* phosphosilicate glass with one P to eight Si (modelled as Si32P4O74), one Kr atom, at one cell's bottleneck, in a ring of 7 Si, 2 P and 9 O atoms, centred 1.93 Å from the nearest atom of the undisturbed glass, closest contact Kr to O 2.66 Å: PBE0-D3(BJ) on r2SCAN+rVV10 geometries (remark: not checked against measurements; the glass is a bond-switching model) barrier to permeation (highest point of the easiest path through the glass, relative to the free gas) 1.98 eV, barrier to diffusion (highest point of the easiest path through the glass, relative to the lowest site) 2.21 eV
* densified non-crystalline SiO2, one NO molecule, bottleneck of one cell, ring = 8 Si + 8 O, d(bottleneck center–nearest atom) = 1.68 Å in the unperturbed host, guest–host d_min = 2.36 Å for N···O: r2SCAN on r2SCAN+rVV10 geometries (remark: not checked against measurements; the glass is a bond-switching model; the search can miss sites where the gas takes an electron or reacts; a lower path may be missing) barrier to permeation (highest point of the easiest path through the glass, relative to the free gas) 1.60 eV, barrier to diffusion (highest point of the easiest path through the glass, relative to the lowest site) 1.65 eV
* a-C:H with a hydrogen content of 36 at.% (simulation cell C96H54), one triplet O2 molecule, bottleneck of one cell, d(center–nearest atom) = 1.8 Å in the unperturbed host, guest–host d_min = 1.86 Å for O···H: r2SCAN on r2SCAN+rVV10 geometries (remark: not checked against measurements; the glass is a bond-switching model; the search can miss sites where the gas takes an electron or reacts; another electronic state may be lower; a lower path may be missing) barrier to permeation (highest point of the easiest path through the glass, relative to the free gas) 1.07 eV, barrier to diffusion (highest point of the easiest path through the glass, relative to the lowest site) 1.20 eV
* Si2N2O with an amorphous structure, one N2 molecule, diffusion bottleneck of a single cell, ring with 6 Si, 5 N and 1 O, center 1.88 Å from the nearest atom of the guest-free host, shortest contact d(N–O) = 2.18 Å: PBE0-D3(BJ) on r2SCAN+rVV10 geometries (remark: not checked against measurements; a learned potential made the glass; for the intact gas, which may also react with the glass) barrier to permeation (highest point of the easiest path through the glass, relative to the free gas) 3.13 eV, barrier to diffusion (highest point of the easiest path through the glass, relative to the lowest site) 3.46 eV
* amorphous SiO2 with one OH group to six Si (modelled as Si36O75H6), one H2 molecule, at one cell's bottleneck, in a ring of 11 Si and 11 O atoms, centred 2.32 Å from the nearest atom of the undisturbed glass, closest contact H to O 2.25 Å: r2SCAN+rVV10 (remark: not checked against measurements; the glass is a bond-switching model) barrier to permeation (highest point of the easiest path through the glass, relative to the free gas) 0.23 eV, barrier to diffusion (highest point of the easiest path through the glass, relative to the lowest site) 0.36 eV, zero-point correction to the barrier to permeation 0.09 eV
* ZrO2 with an amorphous structure, one Ar atom, bottleneck of one cell, ring = 5 Zr + 5 O, d(bottleneck center–nearest atom) = 0.95 Å in the unperturbed host, guest–host d_min = 2.41 Å for Ar···O: rev-vdW-DF2 on r2SCAN+rVV10 geometries (remark: not checked against measurements; a learned potential made the glass; bonds of the glass change; a lower path may be missing) barrier to permeation (highest point of the easiest path through the glass, relative to the free gas) 5.10 eV, barrier to diffusion (highest point of the easiest path through the glass, relative to the lowest site) 3.89 eV
* Al2O3 with an amorphous structure, one H2 molecule, bottleneck of one cell, ring = 4 Al + 4 O, d(bottleneck center–nearest atom) = 1.88 Å in the unperturbed host, guest–host d_min = 1.99 Å for H···O: rev-vdW-DF2 on r2SCAN+rVV10 geometries (remark: not checked against measurements; a learned potential made the glass) barrier to permeation (highest point of the easiest path through the glass, relative to the free gas) 2.06 eV, barrier to diffusion (highest point of the easiest path through the glass, relative to the lowest site) 1.85 eV
* borophosphosilicate glass with three B and two P to 14 Si (modelled as Si28B6P4O75), one Xe atom, at one cell's bottleneck, in a ring of 5 Si, 2 B and 7 O atoms, centred 2.01 Å from the nearest atom of the undisturbed glass, closest contact Xe to O 2.71 Å: r2SCAN on r2SCAN+rVV10 geometries (remark: not checked against measurements; the glass is a bond-switching model; bonds of the glass change; counted from a lower form of the glass) barrier to permeation (highest point of the easiest path through the glass, relative to the free gas) 3.88 eV, barrier to diffusion (highest point of the easiest path through the glass, relative to the lowest site) 3.62 eV
* amorphous HfSiO4, one N2 molecule, at one cell's bottleneck, in a ring of 1 Hf, 5 Si and 6 O atoms, centred 1.87 Å from the nearest atom of the undisturbed glass, closest contact N to O 2.42 Å: r2SCAN+rVV10 (remark: not checked against measurements; a learned potential made the glass) barrier to permeation (highest point of the easiest path through the glass, relative to the free gas) 1.76 eV, barrier to diffusion (highest point of the easiest path through the glass, relative to the lowest site) 1.80 eV, zero-point correction to the barrier to permeation 0.06 eV
* a-SiC:H (42 at.% H, Si40C44H60), one Kr atom, bottleneck of one cell, d(center–nearest atom) = 1.01 Å in the unperturbed host, guest–host d_min = 2.29 Å for Kr···H: PBE0-D3(BJ) on r2SCAN+rVV10 geometries (remark: not checked against measurements; the glass is a bond-switching model) barrier to permeation (highest point of the easiest path through the glass, relative to the free gas) 2.99 eV, barrier to diffusion (highest point of the easiest path through the glass, relative to the lowest site) 2.84 eV
* fluorinated silicate glass (SiOF) containing 7 at.% F (Si36F8O68 cell), one He atom, bottleneck of one cell, ring = 8 Si + 8 O, d(bottleneck center–nearest atom) = 2.41 Å in the unperturbed host, guest–host d_min = 2.52 Å for He···O: r2SCAN on r2SCAN+rVV10 geometries (remark: not checked against measurements; the glass is a bond-switching model) barrier to permeation (highest point of the easiest path through the glass, relative to the free gas) 0.12 eV, barrier to diffusion (highest point of the easiest path through the glass, relative to the lowest site) 0.11 eV
* porous OSG (SiCOH) network of composition Si27C18O45H54 with three Si atoms for every two methyl groups, one H2O molecule: r2SCAN on r2SCAN+rVV10 geometries (remark: the same calculation in r2SCAN+rVV10 missed its lab check on average over such films; the glass is a bond-switching model; in some cells one of the path's saddles is unconfirmed, so the barrier may be too low, or a lower path may be missing) barrier to permeation (highest point of the easiest path through the glass, relative to the free gas, median over 5 cells) -0.15 eV, barrier to diffusion (highest point of the easiest path through the glass, relative to the lowest site, median over 5 cells) 0.19 eV
* organosilicate glass (SiCOH) with 25% of its bridges as Si-CH2-Si (Si32C16O48H32 model), one Xe atom, bottleneck in one cell, ring of 12 Si + 3 C + 9 O, center 1.57 Å from the closest atom of the pristine glass, closest contact d(Xe–H) = 2.62 Å: rev-vdW-DF2 on r2SCAN+rVV10 geometries (remark: not checked against measurements; the glass is a bond-switching model) barrier to permeation (highest point of the easiest path through the glass, relative to the free gas) 0.91 eV, barrier to diffusion (highest point of the easiest path through the glass, relative to the lowest site) 1.30 eV
* Al2SiO5 with an amorphous structure, one triplet O2 molecule: r2SCAN on r2SCAN+rVV10 geometries (remark: not checked against measurements; a learned potential made the glass; the search can miss sites where the gas takes an electron or reacts) barrier to permeation (highest point of the easiest path through the glass, relative to the free gas, median over 5 cells) 2.69 eV
* organosilicate glass (SiCOH) with one methyl group to three Si (modelled as Si30C10O55H30), one Ne atom, at one cell's bottleneck, in a ring of 11 Si and 11 O atoms, centred 1.74 Å from the nearest atom of the undisturbed glass, closest contact Ne to H 2.16 Å: PBE0-D3(BJ) on r2SCAN+rVV10 geometries (remark: not checked against measurements; the glass is a bond-switching model) barrier to permeation (highest point of the easiest path through the glass, relative to the free gas) 0.36 eV, barrier to diffusion (highest point of the easiest path through the glass, relative to the lowest site) 0.43 eV
* AlN with an amorphous structure, one He atom, bottleneck of one cell, ring = 5 Al + 5 N, d(bottleneck center–nearest atom) = 1.12 Å in the unperturbed host, guest–host d_min = 2.02 Å for He···N: r2SCAN+rVV10 (remark: not checked against measurements; a learned potential made the glass; bonds of the glass change) barrier to permeation (highest point of the easiest path through the glass, relative to the free gas) 2.64 eV, barrier to diffusion (highest point of the easiest path through the glass, relative to the lowest site) 2.25 eV, zero-point correction to the barrier to permeation 0.07 eV
* amorphous hydrogenated silicon carbonitride (a-SiCN:H) containing 39 at.% hydrogen (Si36N22C28H54 model), one HCl molecule: PBE0-D3(BJ) on r2SCAN+rVV10 geometries (remark: not checked against measurements; the glass is a bond-switching model; for the intact gas, which may also react with the glass; in some cells what the saddle joins is unconfirmed, or the top is approximate, as no saddle converged, or the gas reacts beyond the saddle, or one of the path's saddles is unconfirmed, so the barrier may be too low) barrier to permeation (highest point of the easiest path through the glass, relative to the free gas, median over 5 cells) 0.60 eV, barrier to diffusion (highest point of the easiest path through the glass, relative to the lowest site, median over 5 cells) 0.99 eV
* OSG network (SiCOH) of composition Si22C22O33H66 with as many CH3 groups as silicon atoms, one CO2 molecule, bottleneck of one cell, d(center–nearest atom) = 2.23 Å in the unperturbed host, guest–host d_min = 2.40 Å for O···H: rev-vdW-DF2 on r2SCAN+rVV10 geometries (remark: not checked against measurements; the glass is a bond-switching model; one of the path's saddles is unconfirmed, so the barrier may be too low) barrier to permeation (highest point of the easiest path through the glass, relative to the free gas) 0.00 eV, barrier to diffusion (highest point of the easiest path through the glass, relative to the lowest site) 0.30 eV
* SiOCN glass (H atomic fraction 11%, model stoichiometry Si40O40N18C10H14), one triplet O2 molecule, at one cell's bottleneck, in a ring of 9 Si, 2 C, 4 N and 3 O atoms, centred 1.97 Å from the nearest atom of the undisturbed glass, closest contact O to H 2.37 Å: PBE0-D3(BJ) on r2SCAN+rVV10 geometries (remark: not checked against measurements; the glass is a bond-switching model; the search can miss sites where the gas takes an electron or reacts) barrier to permeation (highest point of the easiest path through the glass, relative to the free gas) 0.86 eV, barrier to diffusion (highest point of the easiest path through the glass, relative to the lowest site) 1.12 eV
* amorphous Si4O5N2, one HCl molecule, at one cell's bottleneck, in a ring of 7 Si, 3 N and 4 O atoms, centred 2.14 Å from the nearest atom of the undisturbed glass, closest contact H to O 1.55 Å: r2SCAN on r2SCAN+rVV10 geometries (remark: not checked against measurements; a learned potential made the glass; for the intact gas, which may also react with the glass; a lower path may be missing; the top is approximate, as no saddle converged) barrier to permeation (highest point of the easiest path through the glass, relative to the free gas) 3.07 eV, barrier to diffusion (highest point of the easiest path through the glass, relative to the lowest site) 2.96 eV
* borosilicate glass with four B to 15 Si (modelled as Si30B8O72), one Ar atom, at one cell's bottleneck, in a ring of 8 Si, 3 B and 11 O atoms, centred 1.92 Å from the nearest atom of the undisturbed glass, closest contact Ar to O 2.67 Å: rev-vdW-DF2 on r2SCAN+rVV10 geometries (remark: not checked against measurements; the glass is a bond-switching model) barrier to permeation (highest point of the easiest path through the glass, relative to the free gas) 1.03 eV, barrier to diffusion (highest point of the easiest path through the glass, relative to the lowest site) 1.23 eV
* amorphous sp²-BN, one Ne atom, bottleneck of one cell, ring = 7 B + 7 N, d(bottleneck center–nearest atom) = 2.01 Å in the unperturbed host, guest–host d_min = 2.27 Å for Ne···N: PBE0-D3(BJ) on r2SCAN+rVV10 geometries (remark: not checked against measurements; the glass is a bond-switching model) barrier to permeation (highest point of the easiest path through the glass, relative to the free gas) 2.04 eV, barrier to diffusion (highest point of the easiest path through the glass, relative to the lowest site) 2.15 eV
* amorphous SiBCN with 8% H (modelled as Si28B24N54C8H10), one H2O molecule, at one cell's bottleneck, centred 2.17 Å from the nearest atom of the undisturbed glass, closest contact O to H 2.06 Å: r2SCAN on r2SCAN+rVV10 geometries (remark: not checked against measurements; the glass is a bond-switching model; for the intact gas, which may also react with the glass; what the saddle joins is unconfirmed; the barrier is only a lower bound for its path) barrier to permeation (highest point of the easiest path through the glass, relative to the free gas) 0.51 eV, barrier to diffusion (highest point of the easiest path through the glass, relative to the lowest site) 1.37 eV
* TiO2 with an amorphous structure, one Ne atom, bottleneck of one cell, ring = 5 Ti + 5 O, d(bottleneck center–nearest atom) = 1.34 Å in the unperturbed host, guest–host d_min = 2.27 Å for Ne···O: r2SCAN+rVV10 (remark: not checked against measurements; a learned potential made the glass; bonds of the glass change; the top is approximate, as no saddle converged) barrier to permeation (highest point of the easiest path through the glass, relative to the free gas) 1.94 eV, barrier to diffusion (highest point of the easiest path through the glass, relative to the lowest site) 1.78 eV, zero-point correction to the barrier to permeation 0.04 eV
* amorphous SiN:H containing 20 at.% hydrogen (modeled as Si44N62H26), one HF molecule, bottleneck of one cell, ring = 8 Si + 8 N, d(bottleneck center–nearest atom) = 1.42 Å in the unperturbed host, guest–host d_min = 1.31 Å for H···N: PBE0-D3(BJ) on r2SCAN+rVV10 geometries (remark: not checked against measurements; the glass is a bond-switching model; for the intact gas, which may also react with the glass; one of the path's saddles is unconfirmed, so the barrier may be too low) barrier to permeation (highest point of the easiest path through the glass, relative to the free gas) 0.28 eV, barrier to diffusion (highest point of the easiest path through the glass, relative to the lowest site) 0.96 eV
* amorphous ZrSiO4, one He atom, at one cell's bottleneck, in a ring of 2 Zr, 3 Si and 5 O atoms, centred 1.96 Å from the nearest atom of the undisturbed glass, closest contact He to O 2.18 Å: rev-vdW-DF2 on r2SCAN+rVV10 geometries (remark: the same calculation in r2SCAN+rVV10 missed its lab check on average over such films; a learned potential made the glass) barrier to permeation (highest point of the easiest path through the glass, relative to the free gas) 0.77 eV, barrier to diffusion (highest point of the easiest path through the glass, relative to the lowest site) 0.75 eV
* amorphous hydrogenated silicon with 10 at.% hydrogen content (simulated as H12Si108), one H2 molecule: r2SCAN+rVV10 (remark: not checked against measurements; a learned potential made the glass; for the intact gas, which may also react with the glass; in some cells the gas only turns or shifts at the saddle, or the barrier is only a lower bound for its path) barrier to permeation (highest point of the easiest path through the glass, relative to the free gas, median over 5 cells) 1.41 eV, barrier to permeation with zero-point energy (highest point of the easiest path through the glass, relative to the free gas, median over 5 cells) 1.49 eV, barrier to diffusion (highest point of the easiest path through the glass, relative to the lowest site, median over 5 cells) 1.25 eV, barrier to diffusion with zero-point energy (highest point of the easiest path through the glass, relative to the lowest site, median over 5 cells) 1.27 eV
* Ta2O5 with an amorphous structure, one H2 molecule, bottleneck of one cell, ring = 5 Ta + 5 O, d(bottleneck center–nearest atom) = 1.69 Å in the unperturbed host, guest–host d_min = 1.92 Å for H···O: r2SCAN on r2SCAN+rVV10 geometries (remark: not checked against measurements; a learned potential made the glass) barrier to permeation (highest point of the easiest path through the glass, relative to the free gas) 1.62 eV, barrier to diffusion (highest point of the easiest path through the glass, relative to the lowest site) 1.44 eV
* amorphous silicon oxycarbide with 9% C and no H (modelled as Si42C10O64), one CO2 molecule, at one cell's bottleneck, centred 2.83 Å from the nearest atom of the undisturbed glass, closest contact C to O 2.84 Å: r2SCAN+rVV10 (remark: not checked against measurements; the glass is a bond-switching model; for the intact gas, which may also react with the glass; one of the path's saddles is unconfirmed, so the barrier may be too low) barrier to permeation (highest point of the easiest path through the glass, relative to the free gas) -0.29 eV, barrier to diffusion (highest point of the easiest path through the glass, relative to the lowest site) 0.15 eV, zero-point correction to the barrier to permeation 0.02 eV
* amorphous hydrogenated silicon carbonitride (a-SiCN:H) containing 21 at.% hydrogen (Si46N32C26H28 model), one CO molecule: r2SCAN on r2SCAN+rVV10 geometries (remark: not checked against measurements; the glass is a bond-switching model; for the intact gas, which may also react with the glass; may be too low, as a cell with no path isn't counted; in some cells the gas reacts beyond the saddle) barrier to permeation (highest point of the easiest path through the glass, relative to the free gas, median over 3 cells) 1.68 eV